First-principles data

r²SCAN predicts that the recoil ejection of HCl from the surface of 9.7 nm⁻² geminal-silanol α-quartz SiO$_2$(0001) modified by 4.2 nm⁻² HCl (non-covalently held HCl, kicked as one body along the outward surface normal, H depth 0.93 Å from the topmost atom, 1.44 nm² cell, 0 K) (remark: on a coarse k-mesh that may miss the band edges) has a calculated electronic band gap of the surface slab before the recoil impulse of 5.86 eV.
r²SCAN predicts that the recoil ejection of O from the surface of fluorinated anatase TiO2(001), with 4.7 terminal F per nm² (kick along the outward normal to the O atom, which has 2 O-Ti bonds to the surface and lies 0.91 Å below the highest atom, 1.28 nm² cell at 0 K) (remark: on a coarse k-mesh that may miss the band edges) has a calculated electronic band gap of the surface slab before the recoil impulse of 2.87 eV.
r²SCAN predicts that the recoil ejection of H from the surface of 2×1-reconstructed Si$_{0.5}$Ge$_{0.5}$(100) with one H on each dimer atom, modified by adding O at 13.1 per nm² (H recoil perpendicular to and away from the surface, outermost site, 1 H–O surface bond, cell area 1.22 nm², 0 K) (remark: on a coarse k-mesh that may miss the band edges) has a calculated electronic band gap of the surface slab before the recoil impulse of 1.45 eV.